First-principles data

According to WC, Sr2AgO2Br (space group R-3m, No. 166) (remark: doubtful: it includes the strain energy of another functional's geometry) has a formation energy of -2.17 eV per atom.